Computed values

non-crystalline In–Ga–Zn oxide with [In]:[Ga]:[Zn] = 1:2:1, O atom (bonded to 1 In and 2 Ga; 2.71 Å from the defect) at an O vacancy holding one H (charge +1; as H on metal; the missing O was bonded to 1 In, 2 Ga and 1 Zn; nearest metals Zn at 1.9 Å, In at 2.0 Å, Ga at 2.4 Å, Ga at 2.9 Å and Ga at 3.2 Å) by LAK on r2SCAN geometries (remark: such values missed their lab check; a learned potential made the glass; includes a lasting rearrangement of the glass) -> C_Q(¹⁷O) 5.18 MHz
low quartz (silica), silicon-site technetium, charge +2, spin 1/2, about C2 symmetry, nucleus: Tc with 4 O at 1.74 to 1.75 Å, part of the defect and with the most spin by DD-PBE0 on HSE06 geometries -> local spin population from Voronoi analysis 0.687 electrons
B2 ScRu (Pm-3m), r2SCAN structure by r2SCAN with spin–orbit coupling + Boltzmann transport with a constant mean free path (remark: not checked against measurements) -> transverse orbital magnetoresistance Δρ/ρ at Bλ = 100 T nm (averaged over three axes) 0.54 %, transverse orbital magnetoresistance Δρ/ρ at Bλ = 1000 T nm (averaged over three axes) 20 %, longitudinal orbital magnetoresistance Δρ/ρ at Bℓ = 100 T nm, averaged over three axes 0.11 %, longitudinal orbital magnetoresistance Δρ/ρ at Bℓ = 1000 T nm, averaged over three axes 4.8 %
Ru-rich antiphase domain boundary on (1 1 1), displacement 1/2[1 -1 1], in CsCl-type RuAl by r²SCAN -> excess volume per area (against the perfect crystal with as many atoms) 0.16 Å, closest Al-Al approach 2.82 Å, min. Al-Ru interatomic distance, d<sub>min</sub> 2.53 Å, closest Ru-Ru approach 2.61 Å
the gas-phase dissociation Si(allyl)H3 → Si(allyl)H2 + H by CCSD(T)//ωB97X-D3(BJ) (remark: not checked against measurements) -> energy required to break the bond at T = 0 K 4.02 eV
(001)-(2×1) surface of Si<sub>0.75</sub>Ge<sub>0.25</sub> strained to silicon (−1.0%), hydrogen-terminated away from the reaction site, reaction Si2H6(g) → SiH3* + SiH3* (dissociative adsorption) at the two atoms of one dimer (bare Ge and bare Ge), surface cell area 2.36 nm² by transition-state theory on rev-vdW-DF2//r2SCAN+rVV10 (remark: r2SCAN+rVV10 missed its lab check on barriers; one random arrangement of the alloy) -> log10 of the rate constant in s⁻¹ from the adsorbed state at 800 °C 9.8, log10 of the rate constant in s⁻¹ from the adsorbed state at 1000 °C 10.1
the first transition state in the aqueous cleavage of the Si-N bond of Si(NHSiH3)3-NH2 (a cluster model of silicon nitride) by HO2⁻ (keeping its O-O bond), 3 further explicit waters, etchant at 1 mol/L, associative path; at this point: Si-O forms by ωB97M-V/SMD//B3LYP-D4 -> Si-N Wiberg bond order (bond to the leaving group) 0.73, IAO charge on the central Si atom 1.71 e, IAO charge on the leaving N -0.99 e, Wiberg bond order (WBO) of the forming silicon–oxygen bond 0.16
the gas-phase dissociation InClI2⁺ → InI2 + Cl⁺ by ωB97M-V//ωB97X-D3(BJ) (remark: not checked against measurements) -> dissociation energy D_0 7.09 eV
amorphous InGaZnO<sub>4</sub> generated with a cooling rate of 270 K/ps, In atom (bonded to 5 O; 3.96 Å from the defect) at interstitial H (charge -1; as H on metal; nearest metals In at 1.8 Å, In at 1.9 Å, In at 2.6 Å, Zn at 3.2 Å and In at 3.6 Å) by HSE06 on r2SCAN geometries (remark: such values missed their lab check, which had only other elements; a learned potential made the glass; usually not the lowest form at this charge) -> ¹¹⁵In nuclear quadrupole coupling constant (C_Q) 245 MHz
a-AlF<sub>3</sub>, reaction AlH2* + F* → Al vacancy + AlH2F(g) at a top Al atom (originally bonded to 5 F), surface unit cell of 1.39 nm² by r2SCAN+rVV10 (remark: not checked against measurements; a state may be metastable; one site of one small amorphous model) -> desorption energy of the volatile etch product 3.76 eV
h-boron nitride, boron-site nickel by DD-RSH-CAM -> Ni–N nearest-neighbour bond length for charge +2 1.92 Å, off-center distance of the Ni dopant, charge state +2 1.23 Å, Ni–N nearest-neighbour bond length for charge +1 1.89 Å, off-center distance of the Ni dopant, charge state +1 1.15 Å, Ni–N nearest-neighbour bond length for charge 0 1.79 Å, off-center distance of the Ni dopant, charge state 0 0.98 Å
amorphous In-Ga-Zn oxide (In:Ga:Zn = 1:3:2), O atom (bonded to 1 In and 2 Ga; 3.02 Å from the defect) at interstitial H (charge -1; as H on metal; nearest metals Ga at 1.6 Å, Ga at 2.5 Å, Zn at 2.8 Å, Zn at 2.9 Å and Zn at 3.4 Å) by HSE06 on r2SCAN geometries (remark: such values missed their lab check; a learned potential made the glass; usually not the lowest form at this charge; includes a lasting rearrangement of the glass) -> C_Q(¹⁷O) 6.10 MHz
non-crystalline In–Ga–Zn oxide with [In]:[Ga]:[Zn] = 5:1:6, Zn atom (bonded to 4 O; 3.14 Å from the defect) at an O vacancy holding two H (charge 0; as two H on metals; the missing O was bonded to 1 In, 1 Ga and 1 Zn; nearest metals Zn at 1.9 Å, Ga at 1.9 Å, In at 2.3 Å, Zn at 3.4 Å and Zn at 3.5 Å) by r²SCAN (remark: not checked against measurements; a learned potential made the glass; with the core hole its sign may differ) -> Zn 1s binding energy shift without final-state effects, relative to the Zn average in the defect-free film 0.04 eV, Zn 1s binding energy shift in the initial-state approximation, relative to the same atom without the defect -0.08 eV
antiparallel BL HfS<sub>2</sub> in the AbC AcB → AbC BaC sliding transition, anion sites in capitals, lowest plane first, at a biaxial strain of -2% by LDA (remark: the same calculation in r2SCAN+rVV10 missed its lab check) -> domain wall width w<sub>shear</sub> (FK model) 5.03 nm
amorphous GaZnO_x (Ga/Zn = 1/5), O atom (bonded to 4 Zn; 2.76 Å from the defect) at interstitial H (charge -1; as a hydroxyl; nearest metals Zn at 2.5 Å, Zn at 2.5 Å, Zn at 2.6 Å, Zn at 2.6 Å and Zn at 3.1 Å) by r²SCAN (remark: not checked against measurements; a learned potential made the glass; metals trap two of the electrons, and in HSE06 such forms are almost never as stable as charge +1; includes a lasting rearrangement of the glass; without the cell's charged background, about 0.2 eV higher per unit of positive charge; with the core hole its sign may differ) -> O 1s binding energy shift without final-state effects, relative to the O average in the defect-free film 0.04 eV, O 1s binding energy shift in the initial-state approximation, relative to the same atom without the defect 0.29 eV
aqueous cleavage of the Si-N bond of Si(NH2)2(OH)-NHSiH3 (a cluster model of silicon nitride) by HO2⁻ (keeping its O-O bond), 1 M etchant, 3 more waters treated explicitly, associative channel by ωB97M-V/SMD//B3LYP-D4 (remark: this method missed its lab check; in ωB97M-V/SMD it lies below a neighboring minimum, so is no barrier from that side) -> Gibbs free energy of the second transition state (H transfer) relative to the separated reactants at 25 °C 31.5 kJ/mol